Simulation summary

- a-InGaZnO4 (low density, 4.75 g/cc), O atom (bonded to 2 In, 1 Ga and 1 Zn; 3.72 Å from the defect) at interstitial H (charge -1; as H on metal; nearest metals Ga at 1.6 Å, Ga at 2.0 Å, Ga at 2.8 Å, Zn at 3.3 Å and In at 3.4 Å): LAK on r²SCAN geometries (remark: such values missed their lab check; a learned potential made the glass; usually not the lowest form at this charge) ¹⁷O quadrupolar coupling constant C_Q -1.22 MHz
- the gas-phase insertion SiH2Cl2 + SiH2 → SiH3SiHCl2: ωB97X-D3(BJ) reaction entropy ΔSr (298 K, 1 bar) -142.2 J/(mol K), ΣZPE(products) − ΣZPE(reactants) 13.5 kJ mol⁻¹